Relaxed structures from a DFT study of one CO molecule in amorphous GeS2

They can include metastable forms, forms that only their symmetry keeps from distorting, and reference structures, such as a clean host or a free molecule. Many lattices were held, and may come from another functional. Learned potentials proposed many of the starting structures, and made any amorphous part.

A cell of the film with one added CO (1 C, 34 Ge, 1 O and 68 S atoms), relaxed in r2SCAN+rVV10:
104
Lattice="14.6854 0.0583 -0.0755 0.0581 14.6414 -0.42 -0.0757 -0.42 13.9816" pbc="T T T"
Ge 13.588 11.763 -0.184
S 0.357 10.091 0.061
S 9.817 14.109 0.444
S 7.593 11.137 0.503
Ge 7.594 13.346 0.524
S 8.112 6.064 0.551
S 14.559 13.585 0.643
Ge 7.444 3.97 0.945
S 11.732 10.991 0.861
Ge 1.575 7.264 1.133
S 3.048 8.949 1.125
S 9.312 3.026 1.803
Ge 10.904 12.67 1.968
S 2.374 5.392 2.059
S 3.212 12.226 2.071
S 5.628 3.873 2.225
Ge 8.968 0.976 2.535
Ge 7.75 7.015 2.544
S 5.63 7.623 2.488
S 14.599 7.687 2.496
Ge 1.117 12.876 2.483
S 6.95 0.052 2.623
Ge 8.053 10.604 2.633
S 9.197 8.702 2.707
Ge 2.475 10.246 2.851
S 12.223 14.052 3.049
S 0.432 10.978 3.449
Ge 0.742 5.779 3.533
S 9.49 12.042 3.546
S 13.929 4.21 3.71
S 6.252 11.017 3.839
S 0.883 0.209 3.961
S 4.641 14.227 4.08
Ge 6.506 4.347 4.208
S 8.35 5.595 4.161
Ge 5.414 8.981 4.25
Ge 10.517 0.612 4.431
S 3.274 9.344 4.738
S 7.222 2.437 5.144
S 11.517 2.438 5.174
Ge 2.65 0.37 5.291
S 4.889 5.295 5.423
Ge 5.299 1.382 5.64
S 3.362 2.496 5.574
S 1.338 5.957 5.673
Ge 14.281 4.632 5.878
S 6.554 8.531 6.083
S 11.852 11.615 6.171
S 14.005 8.577 6.27
S 9.705 -0.105 6.381
S 10.286 8.279 6.404
S 12.42 5.427 6.787
Ge 6.168 6.451 6.827
Ge 12.227 9.459 6.839
S 2.226 14.136 6.857
S 0.198 2.701 6.98
Ge 11.309 1.3 7.119
S 8.159 5.613 7.389
S 4.826 11.667 7.381
S 13.19 0.165 7.529
S 5.898 0.607 7.624
S 8.659 11.079 7.719
Ge 4.299 13.836 7.679
Ge 12.519 12.825 7.874
Ge 9.61 9.14 8.307
S 3.114 10.956 8.259
S 14.548 12.04 8.51
S 10.52 2.622 8.698
Ge 11.904 4.395 8.708
S 5.337 6.625 8.892
Ge 0.644 3.385 9.047
S 2.189 5.017 9.17
S 11.656 9.598 9.158
Ge 7.523 6.35 9.384
Ge 9.185 12.34 9.434
S 11.039 13.549 9.405
S 7.445 13.734 9.585
S 10.747 5.954 9.716
Ge 12.708 7.335 9.77
S 4.098 14.025 9.909
S 1.565 1.602 10.033
S 5.109 2.922 10.019
S 8.348 8.338 9.963
S 13.581 4.113 10.161
Ge 3.537 11.896 10.265
S 0.558 9.055 10.418
Ge 0.082 11.236 10.664
Ge 3.336 4.029 10.812
S 5.32 10.758 11.033
S 8.029 4.997 11.076
Ge 6.873 12.33 11.209
C 13.463 0.59 11.465
S 8.882 11.359 11.45
Ge 6.118 4.052 11.635
S 12.918 11.83 11.726
S 1.851 12.13 11.717
S 1.933 2.592 11.805
S 12.399 7.778 12.097
S 4.406 5.356 12.275
Ge 14.491 8.308 12.316
O 13.583 1.015 12.514
S 6.3 13.707 12.891
S 1.048 6.446 12.97
S 6.79 2.479 13.091

A cell of the film with one added CO (1 C, 34 Ge, 1 O and 68 S atoms), relaxed in r2SCAN+rVV10:
104
Lattice="14.6854 0.0583 -0.0755 0.0581 14.6414 -0.42 -0.0757 -0.42 13.9816" pbc="T T T"
Ge 13.59 11.757 -0.192
S 0.354 10.079 0.058
S 9.807 14.112 0.445
S 7.578 11.139 0.5
Ge 7.587 13.347 0.521
S 8.131 6.067 0.552
S 14.563 13.574 0.638
S 11.725 10.993 0.845
O 3.243 1.815 0.922
Ge 7.453 3.976 0.945
C 3.042 0.72 1.148
Ge 1.572 7.236 1.12
S 3.043 8.921 1.119
S 9.313 3.026 1.813
S 2.373 5.36 2.036
Ge 10.9 12.668 1.962
S 3.219 12.193 2.058
S 5.633 3.891 2.219
Ge 8.959 0.976 2.539
Ge 7.755 7.018 2.541
S 5.634 7.625 2.477
S 14.602 7.658 2.489
Ge 1.129 12.858 2.47
S 6.937 0.057 2.615
Ge 8.044 10.608 2.63
S 9.197 8.711 2.698
Ge 2.473 10.223 2.844
S 12.218 14.053 3.041
S 0.432 10.964 3.436
Ge 0.753 5.751 3.521
S 9.482 12.047 3.54
S 13.946 4.178 3.702
S 6.246 11.014 3.843
S 0.865 0.179 3.97
S 4.63 14.223 4.057
Ge 6.508 4.353 4.203
S 8.351 5.604 4.166
Ge 5.411 8.975 4.246
Ge 10.511 0.607 4.432
S 3.27 9.322 4.733
S 7.215 2.434 5.129
S 11.516 2.433 5.171
Ge 2.641 0.358 5.282
S 4.885 5.291 5.418
S 3.348 2.489 5.549
Ge 5.288 1.38 5.615
S 1.341 5.941 5.663
Ge 14.281 4.62 5.868
S 6.549 8.526 6.079
S 11.864 11.615 6.145
S 13.994 8.568 6.237
S 9.711 -0.112 6.386
S 10.271 8.289 6.391
S 12.417 5.426 6.764
Ge 6.16 6.448 6.825
Ge 12.222 9.455 6.815
S 2.225 14.128 6.85
S 0.187 2.691 6.978
Ge 11.313 1.298 7.119
S 8.15 5.611 7.392
S 4.835 11.669 7.363
S 13.199 0.166 7.533
S 5.891 0.61 7.602
S 8.67 11.1 7.718
Ge 4.3 13.835 7.664
Ge 12.533 12.814 7.852
S 3.129 10.949 8.245
Ge 9.61 9.152 8.298
S 14.558 12.022 8.499
S 10.52 2.627 8.69
Ge 11.898 4.406 8.691
S 5.327 6.627 8.889
Ge 0.627 3.373 9.048
S 11.661 9.605 9.137
S 2.201 4.976 9.155
Ge 7.513 6.361 9.382
Ge 9.203 12.357 9.435
S 11.065 13.555 9.387
S 7.464 13.755 9.583
S 10.738 5.965 9.694
Ge 12.704 7.34 9.759
S 4.101 14.024 9.894
S 5.115 2.903 10.027
S 8.343 8.351 9.953
S 1.494 1.577 10.054
S 13.572 4.143 10.148
Ge 3.554 11.892 10.25
S 0.562 9.044 10.416
Ge 0.096 11.228 10.66
Ge 3.329 3.996 10.814
S 5.345 10.762 11.009
S 8.015 5.014 11.081
Ge 6.886 12.344 11.2
S 8.896 11.376 11.45
Ge 6.113 4.049 11.64
S 12.938 11.846 11.718
S 1.874 12.109 11.71
S 1.908 2.578 11.809
S 12.39 7.788 12.084
S 4.386 5.333 12.278
Ge 14.486 8.3 12.31
S 6.296 13.711 12.885
S 1.031 6.428 12.957
S 6.802 2.481 13.092

A cell of the film with one added CO (1 C, 34 Ge, 1 O and 68 S atoms), relaxed in r2SCAN+rVV10:
104
Lattice="14.6854 0.0583 -0.0755 0.0581 14.6414 -0.42 -0.0757 -0.42 13.9816" pbc="T T T"
Ge 13.592 11.766 -0.2
S 0.351 10.085 0.053
S 9.814 14.108 0.437
S 7.575 11.141 0.503
Ge 7.59 13.351 0.522
S 8.125 6.074 0.56
S 14.569 13.584 0.631
S 11.727 10.995 0.832
Ge 7.455 3.981 0.951
Ge 1.581 7.268 1.142
S 3.048 8.957 1.116
S 9.316 3.031 1.819
Ge 10.901 12.666 1.953
S 2.387 5.399 2.071
S 3.214 12.229 2.075
S 5.634 3.887 2.224
Ge 8.973 0.973 2.53
S 5.63 7.629 2.49
S 14.619 7.701 2.518
Ge 1.118 12.879 2.48
S 6.949 0.062 2.617
Ge 7.751 7.024 2.552
Ge 8.043 10.612 2.631
S 9.194 8.715 2.71
Ge 2.473 10.247 2.846
S 12.229 14.044 3.031
S 0.429 10.981 3.441
S 9.49 12.045 3.538
Ge 0.76 5.79 3.55
S 13.949 4.218 3.718
S 6.247 11.023 3.846
S 0.88 0.212 3.958
S 4.641 14.24 4.071
Ge 6.507 4.356 4.21
S 8.35 5.607 4.171
Ge 5.409 8.986 4.253
Ge 10.53 0.605 4.42
S 3.267 9.34 4.733
S 7.222 2.445 5.14
S 11.543 2.426 5.159
Ge 2.648 0.376 5.286
S 4.885 5.3 5.421
Ge 5.296 1.394 5.632
S 3.356 2.503 5.571
S 1.358 5.95 5.692
Ge 14.29 4.634 5.887
S 6.544 8.537 6.09
S 11.866 11.609 6.143
S 13.988 8.557 6.22
S 9.725 -0.115 6.372
S 10.266 8.286 6.394
S 12.43 5.438 6.792
Ge 6.159 6.455 6.83
Ge 12.22 9.446 6.808
S 2.232 14.136 6.851
S 0.19 2.697 6.989
Ge 11.327 1.293 7.106
S 8.149 5.618 7.396
S 4.849 11.677 7.35
S 13.21 0.16 7.531
S 5.902 0.619 7.614
S 8.684 11.102 7.731
Ge 4.309 13.84 7.662
Ge 12.54 12.807 7.847
S 3.146 10.948 8.232
Ge 9.616 9.149 8.306
S 14.564 12.003 8.487
S 10.504 2.623 8.659
Ge 11.893 4.392 8.7
S 5.324 6.628 8.895
Ge 0.618 3.368 9.066
S 11.674 9.59 9.135
S 2.169 4.993 9.194
Ge 7.511 6.362 9.387
Ge 9.22 12.36 9.447
S 11.083 13.556 9.387
S 7.481 13.757 9.589
S 10.732 5.953 9.7
Ge 12.705 7.317 9.767
S 4.113 14.02 9.892
S 5.096 2.913 10.036
S 8.344 8.351 9.958
S 1.509 1.577 10.063
S 13.549 4.095 10.169
Ge 3.57 11.885 10.239
S 0.56 9.029 10.414
Ge 0.103 11.216 10.651
Ge 3.315 4.005 10.836
S 5.362 10.76 11.001
S 8.012 5.008 11.081
Ge 6.9 12.346 11.205
S 8.909 11.378 11.46
Ge 6.105 4.055 11.644
S 12.95 11.854 11.707
S 1.886 12.092 11.695
S 1.906 2.571 11.826
S 12.389 7.776 12.089
O 10.694 2.677 12.224
C 10.316 1.606 12.263
S 4.384 5.34 12.293
Ge 14.483 8.297 12.314
S 6.299 13.711 12.885
S 1.031 6.432 12.985
S 6.805 2.488 13.096

A cell of the film with one added CO (1 C, 34 Ge, 1 O and 68 S atoms), relaxed in r2SCAN+rVV10:
104
Lattice="14.6854 0.0583 -0.0755 0.0581 14.6414 -0.42 -0.0757 -0.42 13.9816" pbc="T T T"
Ge 13.588 11.794 -0.169
S 0.341 10.11 0.1
S 7.529 11.205 0.531
Ge 7.568 13.413 0.533
S 9.797 14.156 0.458
S 8.084 6.113 0.584
S 14.563 13.61 0.669
S 11.707 11.027 0.844
Ge 7.457 4.012 0.992
Ge 1.615 7.3 1.178
S 3.05 9.016 1.168
S 9.328 3.084 1.864
Ge 10.879 12.698 1.965
S 2.451 5.437 2.095
S 3.201 12.268 2.14
S 5.634 3.909 2.263
O 11.287 6.083 2.266
S 5.603 7.66 2.533
Ge 1.099 12.911 2.529
S 6.933 0.14 2.614
Ge 8.97 1.024 2.558
Ge 7.724 7.062 2.576
S 14.662 7.702 2.574
S 9.15 8.773 2.729
Ge 8.001 10.668 2.657
Ge 2.461 10.286 2.908
S 12.218 14.065 3.042
C 11.601 6.447 3.297
S 0.412 11.012 3.491
Ge 0.833 5.793 3.588
S 9.461 12.096 3.553
S 14.074 4.17 3.741
S 6.209 11.065 3.878
S 0.867 0.249 3.999
S 4.636 14.29 4.092
Ge 6.497 4.395 4.249
S 8.332 5.654 4.201
Ge 5.393 9.019 4.295
Ge 10.53 0.631 4.443
S 3.252 9.367 4.788
S 11.563 2.448 5.172
S 7.219 2.487 5.18
Ge 2.643 0.417 5.318
S 4.883 5.337 5.47
S 3.351 2.545 5.609
Ge 5.291 1.437 5.663
S 1.392 5.976 5.737
Ge 14.34 4.638 5.914
S 6.544 8.575 6.122
S 11.891 11.612 6.159
S 14.056 8.59 6.304
S 9.742 -0.082 6.405
S 10.319 8.285 6.418
S 12.457 5.435 6.772
Ge 12.265 9.459 6.847
Ge 6.172 6.493 6.869
S 2.233 14.167 6.88
S 0.22 2.709 7.036
Ge 11.362 1.315 7.122
S 8.165 5.647 7.413
S 4.848 11.704 7.373
S 13.238 0.166 7.533
S 5.898 0.647 7.64
S 8.7 11.099 7.734
Ge 4.308 13.867 7.69
Ge 12.56 12.819 7.859
Ge 9.647 9.155 8.32
S 3.149 10.971 8.258
S 14.586 12.039 8.52
S 10.579 2.639 8.701
Ge 11.945 4.425 8.705
S 5.357 6.657 8.94
Ge 0.665 3.402 9.102
S 2.236 5.007 9.198
S 11.693 9.622 9.165
Ge 7.547 6.375 9.417
Ge 9.229 12.371 9.443
S 11.091 13.57 9.387
S 7.488 13.767 9.578
S 10.769 5.979 9.699
Ge 12.737 7.355 9.782
S 4.12 14.038 9.921
S 8.387 8.362 9.983
S 1.533 1.608 10.112
S 5.151 2.924 10.063
S 13.605 4.181 10.183
Ge 3.578 11.903 10.268
S 0.568 9.056 10.448
Ge 0.115 11.244 10.68
Ge 3.372 4.027 10.851
S 5.376 10.78 11.018
S 8.058 5.021 11.107
Ge 6.909 12.371 11.208
S 8.919 11.409 11.469
Ge 6.152 4.067 11.674
S 12.959 11.88 11.734
S 1.901 12.108 11.732
S 1.956 2.617 11.861
S 12.412 7.783 12.112
S 4.434 5.363 12.31
Ge 14.497 8.326 12.351
S 6.3 13.755 12.873
S 1.066 6.473 13.022
S 6.832 2.506 13.14

A cell of the film with one added CO (1 C, 34 Ge, 1 O and 68 S atoms), relaxed in r2SCAN+rVV10:
104
Lattice="14.6854 0.0583 -0.0755 0.0581 14.6414 -0.42 -0.0757 -0.42 13.9816" pbc="T T T"
Ge 13.568 11.77 -0.234
S 0.342 10.105 0.04
S 9.822 14.165 0.426
S 7.545 11.208 0.486
Ge 7.592 13.418 0.503
S 8.174 6.119 0.572
S 14.524 13.596 0.598
S 11.687 11.018 0.789
Ge 7.549 4.011 0.951
S 3.008 8.976 1.142
Ge 1.55 7.28 1.175
S 9.373 3.089 1.914
Ge 10.895 12.691 1.933
S 5.666 3.919 2.143
S 2.37 5.423 2.119
S 3.158 12.251 2.051
Ge 9.003 1.012 2.543
Ge 7.739 7.072 2.546
S 5.618 7.68 2.452
Ge 1.064 12.91 2.458
S 6.965 0.134 2.598
S 14.607 7.729 2.569
Ge 8.01 10.666 2.615
S 9.167 8.775 2.711
Ge 2.424 10.282 2.856
S 12.231 14.04 3.039
S 0.381 11.021 3.445
S 9.465 12.097 3.512
Ge 0.743 5.814 3.597
S 13.918 4.256 3.75
S 6.219 11.062 3.842
S 0.836 0.258 3.905
S 4.597 14.323 3.908
Ge 6.48 4.389 4.156
S 8.311 5.658 4.178
Ge 5.379 9.02 4.23
Ge 10.537 0.608 4.436
S 3.242 9.378 4.733
S 7.182 2.488 5.114
Ge 2.617 0.387 5.217
S 11.539 2.434 5.178
S 4.836 5.317 5.349
Ge 5.26 1.411 5.556
S 3.308 2.502 5.606
S 1.33 5.964 5.744
Ge 14.25 4.661 5.923
S 6.509 8.534 6.064
S 11.833 11.592 6.131
S 13.935 8.542 6.263
S 9.729 -0.102 6.389
S 10.203 8.291 6.395
S 2.226 14.006 6.711
S 12.376 5.444 6.81
Ge 6.095 6.45 6.789
Ge 12.161 9.438 6.824
S 0.12 2.691 6.982
Ge 11.35 1.29 7.118
S 4.868 11.62 7.321
S 8.066 5.614 7.419
S 13.233 0.125 7.469
S 5.901 0.535 7.488
Ge 4.296 13.782 7.561
S 8.638 11.143 7.705
Ge 12.556 12.788 7.815
S 3.167 10.895 8.211
Ge 9.535 9.172 8.293
S 14.571 11.964 8.453
S 10.568 2.582 8.727
Ge 11.875 4.413 8.735
S 5.209 6.619 8.838
Ge 0.566 3.271 9.083
S 11.586 9.611 9.144
S 2.269 4.724 9.216
Ge 7.384 6.4 9.384
Ge 9.226 12.409 9.399
S 11.112 13.566 9.351
S 7.534 13.869 9.551
S 10.69 5.953 9.735
Ge 12.646 7.355 9.776
S 4.078 14.034 9.781
S 8.233 8.392 9.927
S 1.273 1.358 9.993
S 5.255 2.766 10.016
S 13.578 4.2 10.171
Ge 3.571 11.905 10.187
S 0.534 9 10.409
Ge 0.107 11.192 10.623
Ge 3.36 3.645 10.829
S 5.419 10.871 10.936
S 7.905 5.136 11.134
Ge 6.925 12.469 11.164
S 8.91 11.454 11.424
Ge 6.141 3.93 11.677
S 12.952 11.853 11.665
S 1.899 12.071 11.66
S 1.92 2.208 11.752
C 4.849 7.912 11.824
O 3.769 8.264 11.87
S 12.364 7.799 12.108
Ge 14.468 8.29 12.323
S 4.273 4.881 12.463
S 6.308 13.793 12.866
S 0.987 6.417 13.029
S 7.108 2.465 13.079

A cell of the film with one added CO (1 C, 34 Ge, 1 O and 68 S atoms), relaxed in r2SCAN+rVV10:
104
Lattice="14.6854 0.0583 -0.0755 0.0581 14.6414 -0.42 -0.0757 -0.42 13.9816" pbc="T T T"
Ge 13.522 11.764 -0.241
S 0.287 10.089 0.026
S 9.772 14.159 0.419
S 7.49 11.23 0.475
Ge 7.536 13.433 0.505
S 8.122 6.058 0.569
S 14.49 13.588 0.587
S 11.645 11.007 0.785
Ge 7.449 3.971 0.959
Ge 1.534 7.274 1.108
S 2.995 8.97 1.084
S 9.313 3.067 1.851
Ge 10.839 12.679 1.92
S 2.339 5.409 2.046
S 3.146 12.242 2.028
S 5.604 3.897 2.202
Ge 1.048 12.891 2.432
Ge 8.957 1.006 2.534
Ge 7.691 7.039 2.533
S 5.557 7.602 2.492
S 14.568 7.708 2.481
S 6.911 0.155 2.591
Ge 7.96 10.641 2.59
S 9.113 8.748 2.674
Ge 2.413 10.263 2.812
S 12.181 14.022 3.024
S 0.367 10.995 3.404
Ge 0.703 5.797 3.516
S 9.41 12.073 3.496
S 13.878 4.235 3.665
S 6.163 11.024 3.812
S 0.818 0.231 3.897
S 4.581 14.279 3.966
Ge 6.452 4.381 4.198
S 8.286 5.643 4.173
Ge 5.341 8.984 4.236
Ge 10.494 0.595 4.42
S 3.196 9.35 4.7
S 7.162 2.471 5.136
Ge 2.59 0.376 5.221
S 11.505 2.419 5.151
S 4.813 5.3 5.407
Ge 5.236 1.398 5.581
S 3.288 2.496 5.571
S 1.279 5.953 5.664
Ge 14.211 4.634 5.838
S 6.454 8.543 6.089
S 11.792 11.612 6.111
S 13.919 8.563 6.197
S 9.678 -0.107 6.372
S 10.194 8.294 6.355
S 12.342 5.426 6.731
S 2.175 14.06 6.747
Ge 6.072 6.457 6.829
Ge 12.149 9.452 6.777
S 0.101 2.682 6.918
Ge 11.291 1.293 7.102
S 4.795 11.639 7.336
S 8.061 5.619 7.399
S 13.167 0.146 7.51
S 5.85 0.563 7.537
Ge 4.244 13.805 7.594
S 8.603 11.114 7.695
Ge 12.478 12.8 7.819
S 3.085 10.926 8.22
Ge 9.539 9.159 8.262
S 14.497 11.978 8.443
S 10.496 2.616 8.677
Ge 11.849 4.41 8.666
S 5.237 6.633 8.895
Ge 0.568 3.323 8.996
S 2.214 4.849 9.098
S 11.592 9.607 9.1
Ge 7.424 6.377 9.385
Ge 9.146 12.371 9.411
S 11.019 13.553 9.355
S 7.421 13.786 9.554
S 10.685 5.962 9.675
Ge 12.647 7.347 9.715
S 4.035 14.034 9.819
S 8.273 8.371 9.919
S 1.366 1.477 9.966
S 5.161 2.838 10.003
S 13.551 4.176 10.098
Ge 3.496 11.908 10.209
S 0.528 9.033 10.389
Ge 0.044 11.215 10.612
Ge 3.31 3.845 10.76
S 5.292 10.81 10.99
S 7.942 5.061 11.102
Ge 6.832 12.393 11.183
S 8.833 11.405 11.433
Ge 6.08 4.006 11.648
S 1.875 2.425 11.724
S 12.881 11.833 11.662
S 1.809 12.124 11.659
S 12.346 7.779 12.046
S 4.276 5.168 12.294
O 6.111 7.889 12.337
Ge 14.438 8.299 12.281
S 6.243 13.771 12.857
S 0.99 6.438 12.952
S 6.862 2.47 13.091
C 6.688 8.105 13.293

A cell of the film with one added CO (1 C, 34 Ge, 1 O and 68 S atoms), relaxed in r2SCAN+rVV10:
104
Lattice="13.7177 0.3392 -0.3942 0.3244 13.7285 0.0822 -0.3886 0.0841 14.7193" pbc="T T T"
S 10.054 8.08 0.096
S 12.775 10.085 0.078
S 13.07 2.547 0.15
S 2.191 10.744 0.245
Ge 4.952 7.477 0.395
S 2.897 6.566 0.619
S 6.866 6.394 0.728
S 10.312 4.478 0.902
Ge 8.658 13.207 0.933
Ge 8.629 3.071 1.214
S 13.026 6.639 1.284
S 9.383 11.199 1.336
S 2.52 0.419 1.409
S 9.92 1.06 1.41
S 4.48 3.464 1.427
Ge 11.885 8.57 1.362
S 6.463 0.433 1.618
S 5.172 9.229 1.756
S 13.255 13.023 2.134
Ge 0.448 1.054 2.302
Ge 3.385 5.199 2.283
S 11.166 3.924 2.674
S 7.61 3.675 3.091
S 9.287 6.833 3.344
Ge 11.613 13.808 3.284
S 1.625 4.354 3.374
S 11.784 9.298 3.469
Ge 0.381 6.183 3.633
S 4.869 6.158 3.664
Ge 6.387 0.285 3.831
Ge 9.429 4.7 3.912
S 1.566 8.016 4.123
S 4.57 1.511 4.163
S 6.17 11.885 4.2
S 10.472 12.141 4.205
Ge 11.045 7.494 4.547
S 11.855 1.712 4.616
S 12.729 6.077 4.96
Ge 3.543 7.412 4.989
S 8.041 1.1 5.098
S 3.967 9.663 5.242
Ge 9.428 13.033 5.959
S 9.657 4.389 6.105
S 6.81 6.865 6.231
S 0.221 12.068 6.255
Ge 12.374 0.419 6.371
Ge 4.628 1.755 6.364
Ge 6.214 11.854 6.409
S 10.191 8.075 6.523
S 2.468 2.2 6.647
S 6.09 3.435 6.809
S 3.307 6.253 6.888
Ge 8.849 6.326 6.942
S 4.846 10.142 7.044
S 8.32 11.418 7.033
Ge 5.377 5.5 7.313
S 10.829 13.643 7.55
S 5.843 13.77 7.598
S 13.308 1.7 7.934
Ge 0.953 11.552 8.303
Ge 1.807 1.053 8.442
S 1.481 9.394 8.412
S 2.8 12.687 8.773
S 13.403 5.023 9.002
S 10.365 3.151 9.114
S 9.055 6.32 9.156
S 5.368 5.916 9.51
S 12.019 8.443 9.509
S 13.133 11.961 9.546
S 2.655 2.321 10.04
O 6.27 10.661 9.953
Ge 0.023 9.496 10.113
Ge 7.377 5.244 10.207
S 7.132 3.023 10.4
Ge 12.034 3.91 10.37
Ge 13.019 6.682 10.439
C 6.679 9.762 10.518
S 9.434 13.726 10.479
Ge 9.189 2.209 10.737
S 12.963 2.055 11.177
S 1.303 7.035 11.601
S 11.653 5.574 11.823
S 0.908 8.997 12.097
Ge 2.291 1.64 12.154
S 7.889 6.2 12.178
S 9.632 10.684 12.248
Ge 9.811 12.898 12.512
S 1.648 13.397 12.563
S 4.515 5.174 12.712
S 9.883 2.811 12.76
S 4.321 1.635 13.109
Ge 11.821 1.73 13.093
Ge 11.313 9.02 13.071
S 1.51 3.456 13.231
S 4.34 8.655 13.193
S 11.797 13.247 13.403
S 7.913 13.572 13.488
Ge 6.513 5.217 13.621
Ge 3.593 3.557 13.968
S 6.941 3.07 14.144
S 4.744 12.26 14.105
Ge 8.165 10.043 14.224
Ge 2.6 12.871 14.53
Ge 3.938 10.304 14.657

A cell of the film with one added CO (1 C, 34 Ge, 1 O and 68 S atoms), relaxed in r2SCAN+rVV10:
104
Lattice="13.7177 0.3392 -0.3942 0.3244 13.7285 0.0822 -0.3886 0.0841 14.7193" pbc="T T T"
Ge 4.317 10.218 -0.055
S 10.036 8.085 0.105
S 12.753 10.087 0.057
S 13.065 2.543 0.151
S 2.177 10.736 0.225
Ge 4.946 7.481 0.398
S 2.891 6.567 0.614
S 6.861 6.399 0.731
S 10.313 4.487 0.905
Ge 8.656 13.223 0.941
Ge 8.627 3.084 1.217
S 13.023 6.649 1.282
S 9.38 11.214 1.346
S 2.507 0.412 1.41
S 9.92 1.072 1.417
S 4.473 3.467 1.431
Ge 11.877 8.577 1.357
S 6.462 0.447 1.627
S 5.151 9.227 1.768
S 13.242 13.021 2.138
Ge 0.437 1.049 2.304
Ge 3.379 5.206 2.282
S 11.166 3.933 2.678
S 7.609 3.684 3.094
S 9.282 6.841 3.345
Ge 11.603 13.813 3.289
S 1.619 4.362 3.374
S 11.778 9.308 3.464
Ge 0.376 6.191 3.632
S 4.861 6.171 3.664
Ge 6.38 0.289 3.837
Ge 9.428 4.708 3.915
S 1.561 8.026 4.119
S 4.561 1.515 4.162
S 6.158 11.888 4.204
S 10.462 12.147 4.213
Ge 11.04 7.506 4.547
S 11.85 1.715 4.62
S 12.725 6.09 4.961
Ge 3.534 7.421 4.994
S 8.035 1.106 5.103
S 3.922 9.675 5.299
Ge 9.423 13.042 5.969
S 9.656 4.397 6.106
S 6.804 6.868 6.227
S 0.208 12.065 6.251
Ge 12.371 0.42 6.373
Ge 4.62 1.768 6.36
Ge 6.211 11.855 6.412
S 10.184 8.084 6.523
S 2.462 2.214 6.65
S 6.088 3.442 6.799
S 3.299 6.247 6.885
Ge 8.844 6.332 6.941
S 8.315 11.428 7.043
S 4.871 10.129 7.068
Ge 5.372 5.504 7.309
S 10.827 13.649 7.557
S 5.836 13.781 7.591
S 13.309 1.696 7.938
Ge 0.95 11.544 8.293
Ge 1.808 1.05 8.437
S 1.481 9.387 8.396
S 2.802 12.682 8.746
S 13.41 5.006 8.997
S 10.366 3.153 9.12
S 9.05 6.316 9.155
S 5.36 5.907 9.508
S 12.031 8.432 9.509
S 13.144 11.951 9.55
S 2.672 2.307 10.038
O 6.139 11.06 9.989
Ge 0.036 9.484 10.11
Ge 7.37 5.238 10.201
S 7.13 3.017 10.401
Ge 12.042 3.902 10.373
Ge 13.038 6.67 10.431
S 9.448 13.729 10.483
Ge 9.189 2.211 10.74
C 6.257 11.931 10.711
S 12.963 2.043 11.181
S 1.331 7.019 11.566
S 11.672 5.571 11.824
S 0.936 8.975 12.083
Ge 2.306 1.628 12.152
S 7.882 6.203 12.172
S 9.581 10.689 12.255
Ge 9.791 12.901 12.521
S 1.663 13.385 12.552
S 4.509 5.174 12.714
S 9.883 2.816 12.762
S 4.332 1.632 13.114
Ge 11.815 1.725 13.095
Ge 11.268 9.021 13.061
S 1.512 3.44 13.227
S 4.351 8.662 13.197
S 11.78 13.243 13.413
S 7.901 13.589 13.5
Ge 6.507 5.224 13.622
Ge 3.593 3.553 13.97
S 6.942 3.08 14.146
S 4.742 12.26 14.132
Ge 8.143 10.054 14.249
Ge 2.592 12.865 14.531

A cell of the film with one added CO (1 C, 34 Ge, 1 O and 68 S atoms), relaxed in r2SCAN+rVV10:
104
Lattice="13.7177 0.3392 -0.3942 0.3244 13.7285 0.0822 -0.3886 0.0841 14.7193" pbc="T T T"
S 12.749 10.148 0.133
S 13.09 2.557 0.152
S 10.048 8.114 0.183
S 2.195 10.743 0.189
Ge 4.961 7.491 0.353
S 2.903 6.588 0.588
S 6.865 6.404 0.72
S 10.342 4.499 0.906
Ge 8.643 13.244 0.941
Ge 8.644 3.105 1.213
S 13.049 6.716 1.336
S 2.511 0.429 1.368
S 9.921 1.085 1.411
S 4.46 3.451 1.365
Ge 11.884 8.633 1.432
S 9.337 11.229 1.37
S 6.46 0.532 1.575
S 5.203 9.251 1.693
Ge 3.382 5.19 2.227
S 13.231 13.036 2.153
Ge 0.449 1.053 2.302
S 11.206 3.926 2.668
S 7.64 3.718 3.092
Ge 11.584 13.83 3.291
S 1.628 4.396 3.364
S 9.339 6.834 3.384
S 11.803 9.334 3.55
S 4.898 6.089 3.605
Ge 0.427 6.253 3.67
Ge 6.347 0.389 3.785
Ge 9.483 4.694 3.927
O 2.555 11.624 4.012
S 4.542 1.638 4.103
S 1.684 8.066 4.109
S 6.159 11.98 4.086
S 10.423 12.17 4.204
S 11.833 1.712 4.64
Ge 11.083 7.505 4.6
C 2.962 12.344 4.794
Ge 3.622 7.345 4.945
S 12.794 6.115 4.999
S 4.913 9.202 4.985
S 7.987 1.143 5.098
S 13.724 12.316 5.939
Ge 9.325 13.042 5.937
S 9.743 4.329 6.107
S 6.88 6.744 6.205
Ge 4.51 1.767 6.312
Ge 6.085 11.901 6.3
Ge 12.253 0.402 6.41
S 2.336 2.149 6.566
S 10.218 8.026 6.582
S 4.745 10.159 6.843
S 3.34 6.245 6.867
S 8.18 11.412 6.947
S 5.999 3.343 6.966
Ge 8.903 6.242 6.968
Ge 5.401 5.472 7.328
S 5.709 13.761 7.529
S 10.684 13.671 7.561
S 13.229 1.656 7.967
Ge 1.732 1.027 8.397
Ge 0.835 11.53 8.355
S 1.395 9.381 8.469
S 2.705 12.656 8.743
S 13.354 5.017 8.995
S 10.349 3.116 9.135
S 9.102 6.264 9.179
S 5.412 5.952 9.511
S 11.954 8.433 9.601
S 13.06 11.946 9.637
S 2.637 2.296 9.966
Ge 7.398 5.235 10.225
Ge -0.039 9.481 10.19
Ge 12.016 3.891 10.383
S 7.126 3.02 10.451
Ge 12.994 6.66 10.457
S 9.44 13.711 10.509
Ge 9.18 2.191 10.769
S 12.959 2.04 11.182
S 1.298 7.005 11.565
S 11.659 5.539 11.859
Ge 2.308 1.628 12.092
S 0.901 8.945 12.14
S 7.906 6.219 12.183
S 9.626 10.678 12.289
Ge 9.816 12.89 12.544
S 1.672 13.385 12.514
S 4.531 5.194 12.685
S 9.892 2.806 12.782
S 4.343 1.644 13.037
Ge 11.83 1.727 13.106
S 4.357 8.661 13.146
Ge 11.305 9.034 13.143
S 1.519 3.443 13.163
S 11.803 13.247 13.433
S 7.917 13.59 13.495
Ge 6.522 5.234 13.613
Ge 3.599 3.558 13.903
S 6.957 3.095 14.14
S 4.755 12.28 14.093
Ge 8.151 10.051 14.261
Ge 2.602 12.875 14.496
Ge 3.944 10.314 14.602
